{"compound": "ordered Sc₀.₈Ga₀.₂N", "space_group": "No. 71", "system": "(001) face, film thickness 7.8 Å", "method": "HSE06", "EA [eV]": 2.3}
{"compound": "Ba₅TaN₄F₂", "space_group": "No. 8", "system": "S substitutional on N (4-fold site), 1 in every 12 substituted", "method": "vdW-DF2", "remark": "doubtful: it includes the strain energy of another functional's geometry", "substitution energy E_sub [eV]": -0.2}
{"compound": "La₄Sc", "space_group": "No. 139", "method": "r2SCAN+SOC", "atomic volume [Å³ per atom]": 34}
{"compound": "Y₂Pd₂Au", "space_group": "No. 127", "system": "(100) face, film thickness 7.4 Å", "method": "r²SCAN", "remark": "doubtful", "DOS near EF (about ±0.2 eV) [states/eV per atom]": 0.486}
{"compound": "Ti2Si", "space_group": "P31m", "system": "neutral Si vacancy (site 2 of 2), 27-atom cell", "method": "r2SCAN-L", "DOS near EF (about ±0.4 eV) [states/eV per atom]": 0.828}
{"compound": "MgAgP", "space_group": "No. 216", "system": "(110) face, film thickness 4.3 Å", "method": "PBEsol", "EA [eV]": 3.7}
{"compound": "Cu4ZrSnS6", "space_group": "Cm", "method": "r²SCAN", "calculated electronic band gap [eV]": 0.3}
{"compound": "ZrTaC", "space_group": "No. 10", "method": "PET-MAD-S 1.6 (machine-learned potential)", "atomic volume [Å³ per atom]": 15}
{"compound": "HfZrS₂Se₂", "space_group": "No. 12", "system": "2D slab, 3 layers thick", "method": "r2SCAN+rVV10", "effective mass of electrons [mₑ]": 0.47}
{"compound": "Ti3Ta4SiC4", "space_group": "P3m1", "system": "neutral Ti vacancy (site 2 of 3), 48-atom cell", "method": "HSE06", "DOS near EF (about ±0.4 eV) [states/eV per atom]": 0.371}
{"compound": "Ni₅Pt₃Sn₈", "space_group": "No. 12", "method": "HSE06", "remark": "doubtful: it includes the strain energy of another functional's geometry", "ΔHf [eV/atom]": -0.4}
{"compound": "CrRh₅", "space_group": "No. 189", "system": "(10-10) face, film thickness 4.0 Å", "method": "optB88-vdW", "work function φ [eV]": 4.3}